First-principles data

Crystal  Case  Method  Remark  Mean O 1s binding energy shift in the initial-state approximation, relative to the same atoms without the defect [eV]
amorphous InGaZnO4 of low density (5.53 g/cm³)  10 O atoms (those within 4 Å of the defect) at an O vacancy (charge 0; the missing O was bonded to 1 In, 1 Ga and 2 Zn; nearest metals Ga at 1.6 Å, Zn at 1.8 Å, In at 2.2 Å, Zn at 2.6 Å and Ga at 3.5 Å)  r2SCAN  not checked against measurements; a learned potential made the glass  -0.03